{"formula": "BaGeS2", "sg": "Pm", "xc": "r²SCAN", "me* [m_0]": 0.64}